DFT results

monoclinic Se9Ta2 (C2/c) | r²SCAN with spin–orbit coupling | spin-orbit-induced spin splitting in the valence band 0.00 meV | valence-band spin-splitting coefficient α 0.00 eV Å | SOC-induced conduction-band spin splitting 0.00 meV | conduction band spin splitting parameter α_c 0.00 eV Å
triclinic C20H14N6PdS4 (P-1) | r²SCAN with spin–orbit coupling | spin-orbit-induced spin splitting in the valence band 0.00 meV | valence-band spin-splitting coefficient α 0.00 eV Å | SOC-induced conduction-band spin splitting 0.00 meV | conduction band spin splitting parameter α_c 0.00 eV Å
monoclinic dicalcium magnesium disilicate (Ca2MgSi2O7) (P2_1/c) | r²SCAN with spin–orbit coupling | spin-orbit-induced spin splitting in the valence band 0.00 meV | valence-band spin-splitting coefficient α 0.00 eV Å | SOC-induced conduction-band spin splitting 0.00 meV | conduction band spin splitting parameter α_c 0.00 eV Å
K2Zn(NH2)4 (P-1) | r²SCAN with spin–orbit coupling | spin-orbit-induced spin splitting in the valence band 0.00 meV | valence-band spin-splitting coefficient α 0.00 eV Å | SOC-induced conduction-band spin splitting 0.00 meV | conduction band spin splitting parameter α_c 0.00 eV Å
rhombohedral Ac2LiS6Ta (R-3) | r²SCAN with spin–orbit coupling | spin-orbit-induced spin splitting in the valence band 0.00 meV | valence-band spin-splitting coefficient α 0.00 eV Å | SOC-induced conduction-band spin splitting 0.00 meV | conduction band spin splitting parameter α_c 0.00 eV Å
trigonal lanthanum oxyselenide (La2O2Se) (P-3m1) | r²SCAN with spin–orbit coupling | spin-orbit-induced spin splitting in the valence band 0.00 meV | valence-band spin-splitting coefficient α 0.00 eV Å | SOC-induced conduction-band spin splitting 0.00 meV | conduction band spin splitting parameter α_c 0.00 eV Å
monoclinic C6H14N2 (P2_1/c) | r²SCAN with spin–orbit coupling | spin-orbit-induced spin splitting in the valence band 0.00 meV | valence-band spin-splitting coefficient α 0.00 eV Å | SOC-induced conduction-band spin splitting 0.00 meV | conduction band spin splitting parameter α_c 0.00 eV Å
tetragonal AgF4Na (I4/mcm) | r²SCAN with spin–orbit coupling | spin-orbit-induced spin splitting in the valence band 0.00 meV | valence-band spin-splitting coefficient α 0.00 eV Å | SOC-induced conduction-band spin splitting 0.00 meV | conduction band spin splitting parameter α_c 0.00 eV Å
rhombohedral As4Ga4HgSe (R3m) | r²SCAN with spin–orbit coupling | spin-orbit-induced spin splitting in the valence band 1 meV | valence-band spin-splitting coefficient α 0.06 eV Å | SOC-induced conduction-band spin splitting 1 meV | conduction band spin splitting parameter α_c 0.25 eV Å
monoclinic CaCuSe3Y (P2_1/m) | r²SCAN with spin–orbit coupling | spin-orbit-induced spin splitting in the valence band 0.00 meV | valence-band spin-splitting coefficient α 0.00 eV Å | SOC-induced conduction-band spin splitting 0.00 meV | conduction band spin splitting parameter α_c 0.00 eV Å
triclinic C3H11N6O3PS2 (P-1) | r²SCAN with spin–orbit coupling | spin-orbit-induced spin splitting in the valence band 0.00 meV | valence-band spin-splitting coefficient α 0.00 eV Å | SOC-induced conduction-band spin splitting 0.00 meV | conduction band spin splitting parameter α_c 0.00 eV Å
tetragonal CdF6InNa (P4_2nm) | r²SCAN with spin–orbit coupling | spin-orbit-induced spin splitting in the valence band 1 meV | SOC-induced conduction-band spin splitting 0.00 meV
cubic LuO6PaRa2 (Fm-3m) | r²SCAN with spin–orbit coupling | spin-orbit-induced spin splitting in the valence band 0.00 meV | valence-band spin-splitting coefficient α 0.00 eV Å | SOC-induced conduction-band spin splitting 0.00 meV | conduction band spin splitting parameter α_c 0.00 eV Å
monoclinic FLuO3Se (P2_1/c) | r²SCAN with spin–orbit coupling | spin-orbit-induced spin splitting in the valence band 0.00 meV | valence-band spin-splitting coefficient α 0.00 eV Å | SOC-induced conduction-band spin splitting 0.00 meV | conduction band spin splitting parameter α_c 0.00 eV Å
CuAlCl4 (Pna21) | r²SCAN with spin–orbit coupling | spin-orbit-induced spin splitting in the valence band 0.00 meV | SOC-induced conduction-band spin splitting 0.00 meV
monoclinic AuBr2Tl (C2/m) | r²SCAN with spin–orbit coupling | spin-orbit-induced spin splitting in the valence band 0.00 meV | valence-band spin-splitting coefficient α 0.00 eV Å | SOC-induced conduction-band spin splitting 0.00 meV | conduction band spin splitting parameter α_c 0.00 eV Å
Fr2ThF6 (P-62m) | r²SCAN with spin–orbit coupling | spin-orbit-induced spin splitting in the valence band 49 meV | SOC-induced conduction-band spin splitting 0.00 meV
tetragonal Cs4F10Sr3 (I4/mmm) | r²SCAN with spin–orbit coupling | spin-orbit-induced spin splitting in the valence band 0.00 meV | valence-band spin-splitting coefficient α 0.00 eV Å | SOC-induced conduction-band spin splitting 0.00 meV | conduction band spin splitting parameter α_c 0.00 eV Å
trigonal BBrO3Pb2 (P321) | r²SCAN with spin–orbit coupling | spin-orbit-induced spin splitting in the valence band 69 meV | SOC-induced conduction-band spin splitting 130 meV | conduction band spin splitting parameter α_c 0.75 eV Å
monoclinic C8H8N2Br2 (C2/m) | r²SCAN with spin–orbit coupling | spin-orbit-induced spin splitting in the valence band 0.00 meV | valence-band spin-splitting coefficient α 0.00 eV Å | SOC-induced conduction-band spin splitting 0.00 meV | conduction band spin splitting parameter α_c 0.00 eV Å
Ca3Ti2O7 (Cmc21) | r²SCAN with spin–orbit coupling | spin-orbit-induced spin splitting in the valence band 0.00 meV | SOC-induced conduction-band spin splitting 3 meV
orthorhombic Ca2N5NbW (Cmc2_1) | r²SCAN with spin–orbit coupling | spin-orbit-induced spin splitting in the valence band 5 meV | SOC-induced conduction-band spin splitting 38 meV
tetragonal Cs2I6Pd (I4/mmm) | r²SCAN with spin–orbit coupling | spin-orbit-induced spin splitting in the valence band 0.00 meV | valence-band spin-splitting coefficient α 0.00 eV Å | SOC-induced conduction-band spin splitting 0.00 meV | conduction band spin splitting parameter α_c 0.00 eV Å
monoclinic ordered Ta0.75Nb0.25VO5 (Pm) | r²SCAN with spin–orbit coupling | spin-orbit-induced spin splitting in the valence band 0.00 meV | SOC-induced conduction-band spin splitting 0.00 meV